According to r²SCAN, Mn2FeSnN (space group P4/mmm) has an average net Bader charge per Mn atom of 0.79 e, an average net Bader charge per Fe atom of 0.56 e, an average net Bader charge per Sn atom of -0.52 e and an average net Bader charge per N atom of -1.61 e.
According to r²SCAN, Ca2In9Sn (space group P4/mmm) has an average net Bader charge per Ca atom of 1.31 e, an average net Bader charge per In atom of -0.28 e and an average net Bader charge per Sn atom of -0.13 e.